DFT results

| Formula | Symmetry | System | Theory | Remark | Result |
|---|---|---|---|---|---|
| MnNi3B2C2 | P-6m2 | - | DFT-LDA | - | density of states N(E) averaged over approximately E$_{F}$ ± 0.2 eV 0.607 states/eV per atom; DOS spin polarization near E$_{F}$ 3.96 % |
| beta-Ti | - | - | GGA-PBEsol | - | density of states N(E) averaged over approximately E$_{F}$ ± 0.2 eV 2.157 states/eV per atom; mean Fermi velocity ⟨v$_{F}$⟩ 3.125 10⁵ m/s |
| Cd$_{3}$SeTe$_{2}$ | #164 | - | WC | doubtful | density of states N(E) averaged over approximately E$_{F}$ ± 0.2 eV 0.346 states/eV per atom |
| ZrTiSi2 | Pmn21 | +1% biaxial strain in the (001) plane | GGA-PBE | - | density of states N(E) averaged over approximately E$_{F}$ ± 0.2 eV 0.302 states/eV per atom; E$_{strained}$ − E$_{unstrained}$ 2.903 meV per atom; average in-plane stress (tensile positive) 2.940 GPa |
| TaNbFe$_{4}$In$_{2}$ | #166 | - | PBE+SOC | doubtful | density of states N(E) averaged over approximately E$_{F}$ ± 0.2 eV 0.200 states/eV per atom |
| Ni2P | Fm-3m | - | PW91 | - | density of states N(E) averaged over approximately E$_{F}$ ± 0.2 eV 0.796 states/eV per atom; mean Fermi velocity ⟨v$_{F}$⟩ 4.610 10⁵ m/s |
| Ta2W3CN4 | I4/mmm | - | r2SCAN meta-GGA | - | density of states N(E) averaged over approximately E$_{F}$ ± 0.2 eV 0.241 states/eV per atom |
| Ti$_{3}$Co$_{3}$GeSi$_{2}$ | #174 | ε_[1-100] = +1.2%, uniaxial | GGA-PBE | - | density of states N(E) averaged over approximately E$_{F}$ ± 0.2 eV 0.777 states/eV per atom |
| HfZrV$_{2}$Si$_{4}$ | #6 | - | GGA-PBE | - | density of states N(E) averaged over approximately E$_{F}$ ± 0.2 eV 0.669 states/eV per atom |
| TiPtS$_{2}$Se$_{2}$ | #164 | +3% (0001) biaxial strain, out-of-plane dimension fixed | GFN1-xTB (tight binding) | doubtful: it relaxed to a cell whose proportions differ from the given one's by over 8% | density of states N(E) averaged over approximately E$_{F}$ ± 0.2 eV 0.766 states/eV per atom; E$_{strained}$ − E$_{unstrained}$ 13.06 meV per atom; average in-plane stress (tensile positive) 3.830 GPa |
| FeSe | - | two-dimensional structure | GGA-PBE | doubtful | density of states N(E) averaged over approximately E$_{F}$ ± 0.2 eV 0.696 states/eV per atom |
| WCrB$_{8}$ | #12 | - | RPBE | - | density of states N(E) averaged over approximately E$_{F}$ ± 0.2 eV 0.115 states/eV per atom |